HgC4F6 (space group P-1, #2), (-111)-oriented surface; r2SCAN+rVV10; E_surf 0.16 J m-2
Cu2BaKTe4 (space group I4mm, #107), (118)-oriented surface; r2SCAN+rVV10; E_surf 0.46 J m-2
antiperovskite InTi3N, (111)-oriented surface; DFT (PBEsol); E_surf 2.10 J m-2
Ta3P (space group P4_2/n, #86), (001)-oriented surface; DFT (r2SCAN); E_surf 2.69 J m-2